{"compound": "CaCu5-type YCu5", "system": "neutral Cu monovacancy (V_Cu) (8-fold site), in the copper-rich limit, using a cell of 36 atoms", "method": "PBEsol", "formation energy [eV]": 1.30}
{"compound": "SiGe", "space_group": "R-3m", "system": "neutral Si-on-Ge antisite, 64-atom cell, Si-rich", "method": "MACE-MPA-0 (machine-learned potential)", "formation energy [eV]": 0.02}
{"compound": "ordered Mg0.5Zn0.5F2", "space_group": "Cmmm", "system": "neutral F monovacancy (V_F) (next to 1 Mg and 2 Zn), biaxially strained by -2% in the (001) plane (tetragonal {001}), cell of 24 atoms, relative to the elemental phases", "method": "PBE+D3", "remark": "doubtful: a missing or small moment may come from starting with too little spin, or none", "formation energy [eV]": 6.15}
{"compound": "ordered Ga0.5In0.5As0.5Sb0.5", "space_group": "P3m1", "system": "neutral In-on-Sb antisite (In_Sb) (next to 3 Ga and 1 In), 36-atom simulation cell, with respect to the elemental phases", "method": "r2SCAN+rVV10", "remark": "doubtful: it includes the strain energy of another functional's geometry", "formation energy [eV]": 1.48}
{"compound": "Ag", "space_group": "Fm-3m", "system": "neutral C interstitial, 27-atom cell, from the pure elements", "method": "PBEsol", "remark": "doubtful", "formation energy [eV]": 4.00}
{"compound": "Hf4C3N", "space_group": "R-3m", "system": "neutral N-on-C antisite (N_C) (site 2 of 2), 32-atom simulation cell, with respect to the elemental phases", "method": "PET-OMAD-S (machine-learned potential)", "formation energy [eV]": -2.28}
{"compound": "pyrite-type silicon diarsenide", "system": "neutral C interstitial defect (C_i), in the arsenic-rich limit, using a cell of 24 atoms", "method": "PBE", "formation energy [eV]": 2.44}
{"compound": "WMoSe4", "space_group": "C2/m", "system": "neutral Mo-on-W antisite, 24-atom cell, from the pure elements", "method": "revTPSS", "remark": "doubtful: it includes the strain energy of another functional's geometry", "formation energy [eV]": -0.40}
{"compound": "HfNbAlC", "space_group": "P-3m1", "system": "neutral Hf vacancy, 32-atom cell, from the pure elements", "method": "WC", "remark": "doubtful: it includes the strain energy of another functional's geometry", "formation energy [eV]": 5.96}
{"compound": "cubic ReO3", "space_group": "Pm-3m", "system": "neutral Re vacancy, 32-atom cell, Re-rich", "method": "PET-OMat-S (machine-learned potential)", "formation energy [eV]": 10.41}
{"compound": "rock-salt tantalum carbide", "system": "neutral H interstitial defect (H_i), in the tantalum-rich limit, using a cell of 32 atoms", "method": "PBEsol", "remark": "doubtful", "formation energy [eV]": 1.87}
{"compound": "NbWS2Se2", "space_group": "P3m1", "system": "neutral S-on-Se antisite (S_Se) (next to 3 W), 24-atom simulation cell, with respect to the elemental phases", "method": "PET-OMat-S (machine-learned potential)", "remark": "doubtful: it includes the strain energy of another functional's geometry", "formation energy [eV]": -0.42}
{"compound": "Ti2SiGe", "space_group": "Pmmm", "system": "neutral Ge vacancy, 32-atom cell, from the pure elements", "method": "PBEsol", "formation energy [eV]": 2.30}
{"compound": "CuInSe2", "space_group": "P-4m2", "system": "neutral Se interstitial, 32-atom cell, from the pure elements", "method": "PBE", "remark": "doubtful: it includes the strain energy of another functional's geometry", "formation energy [eV]": 2.29}
{"compound": "iridium monosilicide (IrSi)", "space_group": "P213", "system": "neutral Ir monovacancy (V_Ir), in the iridium-rich limit, using a cell of 32 atoms", "method": "PW91", "remark": "doubtful: it includes the strain energy of another functional's geometry", "formation energy [eV]": 1.08}
{"compound": "InGaPAs", "space_group": "I212121", "system": "neutral Ga-on-P antisite, 32-atom cell, from the pure elements", "method": "MS2", "remark": "doubtful: it includes the strain energy of another functional's geometry", "formation energy [eV]": 1.88}
{"compound": "orthorhombic MgSiN2", "space_group": "Pna21", "system": "neutral Mg vacancy, 32-atom cell, from the pure elements", "method": "PBE+D3(BJ)", "remark": "doubtful: it includes the strain energy of another functional's geometry", "formation energy [eV]": 6.56}
{"compound": "Ga3AsSb2", "space_group": "P3m1", "system": "neutral Sb monovacancy (V_Sb) (site 1 of 2), 24-atom simulation cell, with respect to the elemental phases", "method": "LAK", "remark": "doubtful: it includes the strain energy of another functional's geometry", "formation energy [eV]": 2.56}
{"compound": "ordered Al0.5In0.5CuO2", "space_group": "P-3m1", "system": "neutral In monovacancy (V_In), 32-atom simulation cell, with respect to the elemental phases", "method": "r²SCAN", "remark": "doubtful: it includes the strain energy of another functional's geometry", "formation energy [eV]": 5.89}
{"compound": "AgAl6", "space_group": "C2/m", "system": "neutral Al-on-Ag antisite (Al_Ag), in the aluminum-rich limit, using a cell of 28 atoms", "method": "r²SCAN", "remark": "doubtful: it includes the strain energy of another functional's geometry", "formation energy [eV]": -0.07}
{"compound": "ordered Ba0.75Sr0.25", "space_group": "Fm-3m", "system": "neutral Sr-on-Ba antisite (Sr_Ba) (next to 8 Ba), in the barium-rich limit, using a cell of 32 atoms", "method": "PBE", "remark": "doubtful: it includes the strain energy of another functional's geometry", "formation energy [eV]": -0.04}
{"compound": "NaPSe2", "space_group": "C2/m", "system": "neutral P-on-Se antisite (P_Se) (4-fold site), 32-atom simulation cell, with respect to the elemental phases", "method": "PBE", "formation energy [eV]": 0.99}
{"compound": "ordered Ga0.75Al0.25N", "space_group": "P3m1", "system": "neutral Al monovacancy (V_Al), 32-atom simulation cell, with respect to the elemental phases", "method": "SevenNet-l3i5+D3(BJ) (machine-learned potential)", "formation energy [eV]": 9.22}
{"compound": "MgCd4ZnSe6", "space_group": "Cm", "system": "neutral Cd monovacancy (V_Cd) (site 4 of 4), 36-atom simulation cell, with respect to the elemental phases", "method": "PBEsol+D3(BJ)", "remark": "doubtful: it includes the strain energy of another functional's geometry", "formation energy [eV]": 3.51}
{"compound": "Au2PbP2", "space_group": "Cmcm", "system": "neutral Au-on-Pb antisite (Au_Pb), 30-atom simulation cell, with respect to the elemental phases", "method": "PBE+D3(BJ)", "remark": "doubtful: it includes the strain energy of another functional's geometry", "formation energy [eV]": 0.56}
{"compound": "Ti5CP4", "space_group": "C2/m", "system": "neutral Ti vacancy (site 3 of 3), 30-atom cell, from the pure elements", "method": "PBE", "remark": "doubtful: it includes the strain energy of another functional's geometry", "formation energy [eV]": 4.05}
{"compound": "Ta3Nb4VN8", "space_group": "Cm", "system": "neutral V-on-Nb antisite (site 4 of 4), 32-atom cell, from the pure elements", "method": "SevenNet-0 (machine-learned potential)", "formation energy [eV]": 0.40}
{"compound": "Si4Ge3Sn", "space_group": "P3m1", "system": "neutral Si vacancy (next to 1 Ge and 3 Si), 32-atom cell, from the pure elements", "method": "r²SCAN", "formation energy [eV]": 0.95}
{"compound": "CrSeTe", "space_group": "P3m1", "system": "neutral Te monovacancy (V_Te), 27-atom simulation cell, with respect to the elemental phases", "method": "rev-vdW-DF2", "formation energy [eV]": 1.48}
{"compound": "stannite Cu2ZnGeS4", "space_group": "I-42m", "system": "neutral S vacancy, 32-atom cell, from the pure elements", "method": "PBEsol", "formation energy [eV]": 2.15}
{"compound": "Zr2IrAuSn2", "space_group": "R3m", "system": "neutral Au vacancy, 24-atom cell, from the pure elements", "method": "SevenNet-0 (machine-learned potential)", "formation energy [eV]": 1.36}
{"compound": "silver oxide (Ag2O)", "space_group": "P42/nnm", "system": "neutral O monovacancy (V_O), (001) biaxial strain ε = +1.5%, 24-atom cell, Ag-rich limit", "method": "LDA", "formation energy [eV]": 0.39}